compound; system; method; remark; result
Si(111) with a full layer of H, one on each top Si atom; etch step (*Si)SiH2Cl + HF(g) → *SiH + SiH2ClF(g) (HF breaking the last Si-Si back bond), surface unit cell of 1.15 nm²; r²SCAN+rVV10; not checked against measurements; "binding energy of the reactant on the surface before reaction (negative if bound) -0.25 eV; reaction energy ΔE = E(separated products) − E(separated reactants) -1.12 eV; reaction energy to the adsorbed products, referenced to the separated reactants, excluding desorption -1.29 eV; E_des of the gaseous product 0.17 eV"
low-cristobalite SiO₂(101) carrying 4.9 single silanol (≡Si–OH) sites per nm²; "etch step (*O)SiF3 + SF4(g) → *OSF3 + SiF4(g) (SF4 breaking the last Si-O back bond; once the site has reacted with 2 HF), 1.63 nm² supercell"; RPBE//r²SCAN+rVV10; not checked against measurements; "initial-state adsorption energy Ead (negative for binding) 0.02 eV; reaction energy ΔEr (free reactants → free products) 0.12 eV; reaction energy ΔE at the most favourable site found (isolated reactants to isolated products) -0.16 eV; E(adsorbed products) − E(separated reactants) 0.37 eV"